DFT results

Crystal, Symmetry, System, Method, Remark, Result
Mn2Fe5Zn, I4/mmm, -, r²SCAN, doubtful: it relaxed to a cell whose proportions differ from the given one's by over 8%, average volume per atom 12.7 Å^3/atom
NbO6Sr2Zr, "I4/m, no. 87", -, TM, doubtful: it includes the strain energy of another functional's geometry, formation energy per atom -3.16 eV per atom
Au2GaMg, "Fm-3m, no. 225", +2.4% biaxial strain in the (001) plane, PBEsol, "doubtful: the k-mesh, or the interpolation on it, may be too coarse", ΔE vs. the undeformed cell -0.904 meV per atom; half-trace of the in-plane stress tensor (compression negative) 0.133 GPa
ordered In0.5Ga0.5As0.5Sb0.5, "Pmmm, no. 47", -, HSE06, -, N(E) within ~0.2 eV of E_F 0.410 states/eV per atom; average Fermi velocity 8.762 10⁵ m/s
GdGe2Zn2, "I4/mmm, no. 139", -, PET-OMat-S (machine-learned potential), -, bulk modulus B_0 65 GPa
SmMnGe, P4/nmm, -, MACE-MPA-0 (machine-learned potential), -, C44 37.06 GPa; Poisson's ratio (Hill) 0.268; longitudinal acoustic velocity (polycrystalline average) 3.787 km/s; S-wave velocity of the polycrystalline material 2.131 km/s; elastic Debye temperature θ_D 258.1 K
La2Pd2Tl, "P4/mbm, no. 127", at 1.5 GPa, PBEsol, doubtful, N(E) within ~0.2 eV of E_F 0.548 states/eV per atom
NbPV2, "Cmcm, no. 63", -1% biaxial strain in the (001) plane, r²SCAN, -, d_max from V to its first coordination shell 2.943 Å; strain perpendicular to the (001) plane 0.812 %
Ir8Ni, "I4/mmm, no. 139", -1% biaxial strain in the (110) plane, SevenNet-l3i5 (machine-learned potential), -, ΔE vs. the undeformed cell 3.049 meV per atom; half-trace of the in-plane stress tensor (compression negative) -3.461 GPa
Sc3CoPt2, P4/mmm, at 8 GPa, r2SCAN-L, doubtful, maximum site-projected spin moment 1.089 μ_B
YSc2ZnN, P4/mmm, -, r²SCAN, -, lowest zone-center optical phonon frequency (negative if imaginary) 95.08 cm^-1
H4I4SeTe3Zr4, "R3m, no. 160", -, rVV10, -, average volume per atom 23.1 Å^3/atom
C5H12Cl2N2Pd, P212121, at 1.5 GPa, r2SCAN+rVV10, -, d_max from Cl to its first coordination shell 2.792 Å; (V − V_0)/V_0 -7.398 %
ZrTaSTe3, P3m1, -, LDA, -, N(E) within ~0.2 eV of E_F 0.670 states/eV per atom
C4MoTa3, "I4/mmm, no. 139", -, PET-MAD-S 1.6 (machine-learned potential), -, formation energy per atom -0.53 eV per atom
F2MnS6, "C2/m, no. 12", spins ferromagnetic, r2SCAN+rVV10, -, a 8.937 Å; b-axis length 10.46 Å; lattice parameter c 3.545 Å; density 2.858 g/cm³; mean nearest-neighbour distance 2.088 Å; cell angle beta (conventional cell) 90.30 degrees